Calculations on erbium incorporated on the indium sublattice in cubic indium sesquioxide (C2-symmetric In site, neutral) with r²SCAN yield an off-center displacement of Er of 0.00 Å.

Calculations on a substitutional erbium impurity at the gallium site (Er_Ga) in monoclinic gallium sesquioxide (octahedral Ga site, neutral charge state) with r²SCAN yield an off-center displacement of Er of 0.13 Å.